DFT results

formula; symmetry; system; theory; remark; result
ordered Hf₀.₅Ti₀.₅N; R3̄m, No. 166; -; r²SCAN+SOC; -; DOS near EF (about ±0.4 eV) 0.398 states/eV per atom
ordered In₀.₂Ga₀.₄Al₀.₄N; I4mm, No. 107; -; r²SCAN+SOC; doubtful: it includes the strain energy of another functional's geometry; formation energy from the elements -0.51 eV per atom
HfS₂Br₂; -; Te_{S} defect (site 2 of 2) in a sheet, substitution level 1/12; TASK; -; valence band maximum below the vacuum level 6.13 eV
Ta₂Zr₄Si₅; C2/m, No. 12; -; DFT-PBEsol; -; formation energy from the elements -0.42 eV per atom
VFrTe₂; C2/c, No. 15; -; DFT-PBEsol; -; formation energy from the elements -0.51 eV per atom
Ru₃TaSi₂; P4/mmm, No. 123; Ta_{Ru}× defect (14-fold site), supercell size: 24 atoms; HISS; -; DOS near EF (about ±0.4 eV) 0.445 states/eV per atom
Ti5TaIr2; P-4m2; Ru substituting for Ir, 1 in 8; MS1; doubtful: it includes the strain energy of another functional's geometry; ΔE_sub 1.24 eV
HgCd₂BeTe₄; I4̄2m, No. 121; -; MACE-MPA-0 (machine-learned potential); -; volume per atom 32.8 Å^3/atom
ordered Sn₀.₂₅Ge₀.₃₇₅Si₀.₃₇₅; Amm2, No. 38; v_{Sn}× defect, 32-atom supercell, elemental reference states; DFT-HSE06; doubtful: it includes the strain energy of another functional's geometry; formation enthalpy 2.63 eV
UGe3; Pm-3m; (111) surface, 9.6 Å film; PBEsol+SOC; -; work function φ 4.11 eV
InAg₂Mg₈; Imm2, No. 44; (010) face, 14.2 Å thick film; DFT-r2SCAN; -; work function φ 3.66 eV
Ti8C5; R-3m; -; HSE12; -; DOS near EF (about ±0.4 eV) 0.300 states/eV per atom
Zn₆CuZr₂; -; (0001) slab, slab thickness of about 11 Å, indexed in the ordered cell, Zn atoms nearest the surface replaced with Mg; DFT-r2SCAN; -; DOS near EF (about ±0.2 eV) 0.824 states/eV per atom
Fe₄MnSc; F4̄3m, No. 216; -; DFT-r2SCAN; -; "DOS near EF (about ±0.4 eV) 1.119 states/eV per atom; DOS spin polarization near EF -59.84 %; max. atomic spin moment ms 3.845 Bohr magnetons"
Cu₂Y₂O₅; C2/m, No. 12; (010) face, 7.8 Å thick film; DFT-PBEsol; -; electron affinity 4.38 eV
CoPt; R3m; (11-20) surface, 6.7 Å film; BEEF-vdW; doubtful: it includes the strain energy of another functional's geometry; γ_surf 1.91 J/m²
Al₃In₃PSb₅; P3m1, No. 156; v_{In}× defect (next to 4 Sb), 36-atom supercell, elemental reference states; PET-OMat-S (machine-learned potential); -; formation enthalpy 1.70 eV
ZnCuHf; P6̄m2, No. 187; (112̄0) face, 6.4 Å thick film; r²SCAN+SOC; -; DOS near EF (about ±0.2 eV) 0.831 states/eV per atom
MoTaAs₂; P3̄m1, No. 164; -; DFT-PBEsol; -; incompressibility 193 GPa
ordered Ba₀.₅Sr₀.₅NiO₃; P6̄m2, No. 187; -; HISS+SOC; doubtful; hole effective mass (harmonic mean over directions) 2.196 m0
AlGdO₃ perovskite; -; (100) face, 8.0 Å thick film; DFT-r2SCAN; -; valence band maximum below the vacuum level 6.38 eV
LaBSiO5; P31; neutral He interstitial, 24-atom cell, from the pure elements; DFT-r2SCAN; -; formation enthalpy 0.98 eV
Ag₂TeO₃; P2₁/c, No. 14; (001) face, 3.6 Å thick film; DFT-HSE06; -; calculated minimum direct band gap 3.602 eV
GaZnTiZr; I4̄m2, No. 119; (100) face, 4.1 Å thick film; DFT-PBEsol; -; γ_surf 1.77 J/m²